DFT results

the transition state of the gas-phase protolysis WO2Cl2 + H2O2 → WO2(OOH)Cl + HCl (singlet path) was studied in ωB97X-D3(BJ), where its forming H–Cl bond length equals 1.48 Å and its Mayer bond index for the forming H-Cl bond equals 0.60. Within ωB97X-D3(BJ), the transition state for the protolysis reaction ZrCl4 + (CH3)2NNH2 → Zr(CH3N(CH3)NH)Cl3 + HCl in the gas phase (S = 0 pathway) is found to have a forming H–Cl bond length of 1.35 Å and a Mayer bond index for the forming H-Cl bond of 0.80. Within ωB97X-D3(BJ), the Ta(CH$_{3}$)$_{3}$Cl$_{2}$···CH$_{3}$C(O)OH reactant complex on the gas-phase protonolysis pathway to Ta(CH$_{3}$C(O)O)(CH$_{3}$)$_{3}$Cl + HCl (singlet) is found to have a H-Cl internuclear distance for the bond formed in going from reactants to products of 2.13 Å and a Mayer bond order of the new H–Cl bond made by the reaction of 0.13. the reactant complex of the gas-phase protolysis W(CH3O)2Cl3 + CH3OH → W(CH3O)3Cl2 + HCl (doublet) was studied in ωB97X-D3(BJ), where its H-Cl internuclear distance for the bond formed in going from reactants to products equals 2.42 Å and its Mayer bond order of the new H–Cl bond made by the reaction equals 0.06. Within ωB97X-D3(BJ), the Al(OH)$_{2}$Cl···H$_{2}$O precursor complex on the gas-phase protolysis pathway to Al(OH)$_{3}$ + HCl (singlet) is found to have a H-Cl internuclear distance for the bond formed in going from reactants to products of 2.82 Å and a Mayer bond order of the new H–Cl bond made by the reaction of 0.00. the GeCl$_{3}$F + HF → GeCl$_{2}$F$_{2}$ + HCl protolysis transition state in the gas phase (singlet path) was studied in ωB97X-D3(BJ), where its forming H–Cl bond length equals 1.58 Å and its Mayer bond index for the forming H-Cl bond equals 0.46. the transition state of the gas-phase protolysis WH(O)2Cl + H2 → WH2(O)2 + HCl (singlet path) was studied in ωB97X-D3(BJ), where its forming H–Cl bond length equals 1.43 Å and its Mayer bond index for the forming H-Cl bond equals 0.61. the reactant complex of the gas-phase protolysis TaCl5 + CH3SH → Ta(CH3S)Cl4 + HCl (singlet) was studied in ωB97X-D3(BJ), where its H-Cl internuclear distance for the bond formed in going from reactants to products equals 2.90 Å and its Mayer bond order of the new H–Cl bond made by the reaction equals 0.00.